According to HSE06 hybrid DFT, an Y(Hf) center in o-HfO2 (space group Pca2_1) (charge +1, spin 1, about C1 symmetry, nucleus: Hf with 7 O at 2.05 to 2.21 Å, 4.2 Å from the atom with the most spin) (remark: a lower, rearranged state exists; the defect's images may have set the spin's place; the electron may be partly the host's own; the isotropic part lacks core polarization) has a principal ¹⁷⁷Hf hyperfine value (smallest in size) of -10.6 MHz, a principal ¹⁷⁷Hf hyperfine value (middle in size) of -11.4 MHz and a principal ¹⁷⁷Hf hyperfine value (largest in size) of -12.0 MHz.
At the HSE06 hybrid DFT level, a nearest-neighbor Al(Zr)–Y(Hf) pair in HfO4Zr (space group Pc) (polar orthorhombic phase, Hf and Zr in alternate (001) planes, charge -1, spin 1/2, about C1 symmetry, nucleus: Hf with 7 O at 2.01 to 2.29 Å, 3.22 Å from the atom with the most spin) (remark: this charge is never the stable one; the isotropic part lacks core polarization) shows a principal ¹⁷⁷Hf hyperfine value (smallest in size) of -2.17 MHz, a principal ¹⁷⁷Hf hyperfine value (middle in size) of -2.28 MHz and a principal ¹⁷⁷Hf hyperfine value (largest in size) of -2.31 MHz.
According to HSE06 hybrid DFT, F on O's site next to Hf on Y's site in cubic Y2O3 (space group Ia-3) (charge -1, spin 1/2, on the Y site with 6 O at a mean 2.28 Å, about C1 symmetry, nucleus: Hf with 5 O at 2.05 to 2.43 Å, part of the defect, 3.96 Å from the atom with the most spin) (remark: hardly checked against measurements for such a metal; the isotropic part lacks core polarization) has a principal ¹⁷⁷Hf hyperfine value (smallest in size) of 0.28 MHz, a principal ¹⁷⁷Hf hyperfine value (middle in size) of 0.45 MHz and a principal ¹⁷⁷Hf hyperfine value (largest in size) of 0.91 MHz.
According to HSE06 hybrid DFT, Hf on Si's site next to N on O's site in α-quartz SiO2 (space group P3221) (charge +2, spin 1/2, about C1 symmetry, nucleus: Hf with 5 O at 1.87 to 2.47 Å and 1 N at 2.15 Å, part of the defect, 2.15 Å from the atom with the most spin) (remark: the isotropic part lacks core polarization) has a principal ¹⁷⁷Hf hyperfine value (smallest in size) of -21.6 MHz, a principal ¹⁷⁷Hf hyperfine value (middle in size) of -26.5 MHz and a principal ¹⁷⁷Hf hyperfine value (largest in size) of -27.8 MHz.